[GGA-PBEsol] Rb₂Ra₂S₂O (space group Cm, #8): transverse speed of sound in a polycrystal = 1.359 km/s, elastic Debye temperature = 134.8 K
[r²SCAN] V₄C₂AsSe (space group P6̄m2, #187), on the lattice of Ti4C2AsSe: mean distance to the nearest neighbour = 2.260 Å, mean distance from the V site to its 3 nearest neighbours = 2.120 Å
[PET-OMAD-S (machine-learned potential)] LiCaSeCl (space group R3m, #160): formation energy = -1.69 eV/atom
[r²SCAN] CaCuPN (space group P4/nmm, #129): density = 4.330 g/cm³, mean distance to the nearest neighbour = 1.983 Å, lattice constant a = 3.719 Å, lattice constant c = 8.240 Å, mean distance from the Cu site to its 4 nearest neighbours = 2.296 Å
[HSE] barium lanthanum zirconium oxide BaLaZr₂O₅ (space group P4/mmm, #123): calculated band gap = 0.00 eV
[GGA-PBEsol] ordered Ga₀.₈Al₀.₂ (space group C2/m, #12): density = 5.859 g/cm³, mean distance to the nearest neighbour = 2.838 Å, lattice constant a = 8.954 Å, lattice constant b = 4.189 Å, lattice constant c = 6.406 Å, β of the conventional cell = 133.8 °
[PET-OMat-S (machine-learned potential)] rubidium silver tin chloride RbAgSnCl₆ (space group P312, #149): elastic constant C44 = 4.57 GPa, Poisson's ratio (Hill average) = 0.368, longitudinal speed of sound in a polycrystal = 2.359 km/s, transverse speed of sound in a polycrystal = 1.077 km/s, elastic Debye temperature = 112.2 K
[HSE] lead cadmium telluride Pb₄CdTe₅ (space group R3̄m, #166): calculated band gap = 0.82 eV
[r²SCAN] copper nickel aluminum phosphide CuNi₄AlP (space group P4/mmm, #123): resistivity from phonons at 300 K (in the basal plane) = 12.14 μΩ cm, resistivity from phonons at 300 K (along c) = 7.202 μΩ cm, electron-phonon coupling constant λ = 0.205, electrons' mean free path at 300 K = 13.15 nm
[GGA-PBEsol] barium phosphide Ba₅P₄ (space group Cmce, #64), +1.5% biaxial strain in the (001) plane: energy relative to the unstrained cell = 3.413 meV/atom, mean in-plane stress, positive in tension = 1.142 GPa
[rVV10] Ga2Sb2Te5Se (space group Cm): lowest optical phonon at the zone centre (negative if imaginary) = 15.75 cm⁻¹
[GGA-PBEsol] lutetium rhodium platinum boride LuRh₂PtB (space group P4/mmm, #123): lowest optical phonon at the zone centre (negative if imaginary) = 87.21 cm⁻¹
[PET-MAD-S 1.6 (machine-learned potential)] ZrZn₇ intermetallic (space group Fm3̄m, #225): shear modulus (Hill average) = 17.41 GPa, Young's modulus (Hill average) = 48.67 GPa, elastic constant C11 = 85.94 GPa, elastic constant C12 = 75.87 GPa, elastic constant C44 = 37.24 GPa, Poisson's ratio (Hill average) = 0.398
[B3PW91] B₂PSb (space group P4̄m2, #115), on the lattice of B2PAs: calculated band gap = 1.56 eV
[GGA-PBEsol] Au2RuBr6 (space group R-3), on the lattice of Ag2RuBr6: calculated band gap = 0.00 eV
[HSE] MoNb₃C₂N₂ (space group P3m1, #156): density of states within about 0.2 eV of the Fermi level = 0.194 states/eV per atom